Computed values

| crystal | symmetry | system | functional | remark | result | measured |
|---|---|---|---|---|---|---|
| YCd2InO5 | P63/mmc | - | GGA-PBEsol | - | orientationally averaged effective hole mass (harmonic average) 1.694 m_0; shear modulus (VRH average) 33.73 GPa; polycrystalline Young's modulus (Hill) 93.17 GPa; single-crystal elastic constant C11 188.5 GPa; single-crystal elastic constant C12 116.2 GPa | - |
| tetragonal Ba$_{3}$TiO$_{5}$ | I4/mcm | biaxially strained by +0.5% in the (110) plane | GGA-PBE | doubtful | orientationally averaged effective hole mass (harmonic average) 1.312 m_0 | - |
| GaP | R-3m | at 8 GPa | DFT-LDA | - | orientationally averaged effective hole mass (harmonic average) 0.240 m_0 | GaP (F-43m) at ambient pressure: hole mass = 0.67 m_e (300 K) |
| Mg2SnSiN4 | I-4 | +0.8% uniaxial strain along [001] | GGA-PBE | - | orientationally averaged effective hole mass (harmonic average) 1.116 m_0; ΔE vs. the undeformed cell 0.218 meV atom⁻¹; uniaxial stress (tension positive) 0.729 GPa | - |
| orthorhombic MgCd$_{2}$Zn$_{3}$O$_{6}$ | C222 | - | PBEsol+D3 | - | orientationally averaged effective hole mass (harmonic average) 0.361 m_0 | - |
| BaCaZr2O6 | I-42m | - | r²SCAN | doubtful | orientationally averaged effective hole mass (harmonic average) 1.375 m_0 | - |
| monoclinic Hg$_{3}$Zn$_{5}$S$_{8}$ | Pm | - | GGA-PBE | - | orientationally averaged effective hole mass (harmonic average) 0.355 m_0 | - |
| rhombohedral Zn$_{2}$SnSiO$_{6}$ | R3 | biaxially strained by +2.4% in the (0001) plane | r²SCAN | - | orientationally averaged effective hole mass (harmonic average) 2.905 m_0; ΔE vs. the undeformed cell 16.27 meV atom⁻¹; average of the two in-plane principal stresses (tension taken as positive) 10.40 GPa | - |
| cubic TiSiO$_{4}$ | F$\bar{4}$3m | - | PW91 | doubtful | orientationally averaged effective hole mass (harmonic average) 1.642 m_0 | - |
| rhombohedral Li$_{2}$BiNbO$_{6}$ | R3 | - | GGA-PBE | doubtful | orientationally averaged effective hole mass (harmonic average) 2.404 m_0 | - |
| rhombohedral ScInO$_{3}$ | R32 | biaxially strained by +3% in the (0001) plane | optB86b-vdW | - | orientationally averaged effective hole mass (harmonic average) 2.505 m_0 | - |
| Pb3HfZr2O9 | P4/mmm | - | GGA-PBE | doubtful | orientationally averaged effective hole mass (harmonic average) 1.753 m_0 | - |
| cubic RbCdF$_{3}$ | Pm$\bar{3}$m | -2.25% (110) biaxial strain, out-of-plane dimension fixed | r²SCAN | doubtful | orientationally averaged effective hole mass (harmonic average) 0.990 m_0 | - |
| 3C-SiC | F$\bar{4}$3m | uniaxially strained by +2% along [110] | LDA (VWN) | - | orientationally averaged effective hole mass (harmonic average) 0.498 m_0 | unstrained SiC (3C, F-43m): hole mass = 0.45 m_e |
| tetragonal CdSnO$_{2}$ | P4/nmm | at a pressure of 1.5 GPa | r2SCAN+D3(BJ) | - | orientationally averaged effective hole mass (harmonic average) 0.610 m_0 | - |
| trigonal SnO$_{2}$ | P3$_{2}$21 | - | GLLB-SC | doubtful | orientationally averaged effective hole mass (harmonic average) 3.227 m_0 | - |